With r2SCAN ΔSCF, we obtain for Y replacing Hf adjacent to Cu at an interstitial site in monoclinic HfO<sub>2</sub> (P2<sub>1</sub>/c) (charge 0, atom: Cu with 5 O at 1.96 to 2.45 Å and 3 Hf at 2.49 to 2.77 Å, part of the defect) (remark: such values missed their lab check, which had only other elements) a Cu 2p core-level binding energy shift relative to substitutional Cu on the Hf site in charge state -3 of 2.81 eV, a Cu 2p BE shift due to initial-state effects, relative to the Cu-on-Hf defect at q = -3 of 3.08 eV and a final-state screening term in ΔE<sub>B</sub>(Cu 2p) relative to Cu_Hf(q = -3) of -0.27 eV.